DFT results

## Sn₃F₈ [No. 14]
HSE06 hybrid DFT results
theoretical smallest direct gap: 4.59 eV

## Cs₂LiInF₆ [No. 225]
HSE06 hybrid DFT results
theoretical smallest direct gap: 7.75 eV
theoretical density: 4.95 g/cm^3
decomposition energy ΔE_d (compound minus competing phases): 36 meV per atom

## Na₂CdSe₂ [No. 72]
HSE06 hybrid DFT results
theoretical smallest direct gap: 2.21 eV

## CoSiP3 [P21]
HSE06 hybrid DFT results
theoretical smallest direct gap: 0.84 eV

## h-MgO
HSE06 hybrid DFT results
theoretical smallest direct gap: 5.05 eV
theoretical density: 3.04 g/cm^3
decomposition energy ΔE_d (compound minus competing phases): 50 meV per atom
observed: MgO (Fm-3m): density 3.58 g/cm³ (Irtran 5); MgO (rock-salt, Fm-3m): band gap 7.8 eV (approximate)

## RbAgTa2O6 [R3m]
r2SCAN meta-GGA results
theoretical smallest direct gap: 2.69 eV

## SrGe₂S₅ [No. 227]
HSE06 hybrid DFT results
theoretical smallest direct gap: 3.28 eV

## tetragonal scheelite BiVO₄
HSE06 hybrid DFT results
theoretical smallest direct gap: 3.37 eV

## KSnP [No. 160]
HSE06 hybrid DFT results
theoretical smallest direct gap: 1.57 eV

## Ba₂HgBr₆ [No. 148]
HSE06 hybrid DFT results
theoretical smallest direct gap: 3.14 eV

## Sr₃UO₆ [No. 14]
HSE06 hybrid DFT results
theoretical smallest direct gap: 4.17 eV

## InGe₂Cl₆F [No. 187]
HSE06 hybrid DFT results
theoretical smallest direct gap: 2.77 eV